Crystal  Theory  Remark  k_hop per path along the easiest direction (T = 25 °C) [s⁻¹]  k_hop per path along the easiest direction (T = 100 °C) [s⁻¹]  k_hop per path along the easiest direction (T = 250 °C) [s⁻¹]  k_hop per path along the easiest direction (T = 400 °C) [s⁻¹]
a single P adatom on Al(111)  transition-state theory on r2SCAN+rVV10  this method missed its lab check on barriers  2.4e+06  4.7e+07  1.4e+09  8.8e+09
W monomer on Cu(111) with a quarter of the first-layer atoms replaced by Ni  transition-state theory on PBEsol with r2SCAN+rVV10's prefactor  not checked against measurements; the added element's arrangement is assumed  0.012  8.2  14000  910000
a single W adatom on Ta(110) with Zr in a quarter of its top layer  transition-state theory on r2SCAN+rVV10  not checked against measurements; the slab's magnetism may be an artefact; the added element's arrangement is assumed  1.5e-15  4.7e-10  0.00085  2.5
one Co adatom on strained Rh(111) (εxx = εyy = +3%)  transition-state theory on PBEsol  not checked against measurements  4.1e+07  4.1e+08  5.6e+09  2.4e+10